{"formula": "LiNaSiB3", "sg": "P-3m1", "xc": "HSE06", "calculated energy band gap [eV]": 2.02}
{"formula": "CdZn3Ga4Sb4Te4", "sg": "Cm", "xc": "G0W0 with spin-orbit coupling", "calculated energy band gap [eV]": 1.19}